{"formula": "silicon impurity at the (11-23)[1-100] symmetric tilt boundary in hexagonal close-packed ruthenium", "case": "solute coverage of one atom per 0.83 nm²", "xc": "RPBE", "remark": "the same calculation in r2SCAN missed its lab check", "E_seg,min (from a bulk Ru substitutional site, negative if bound) [eV]": -0.97}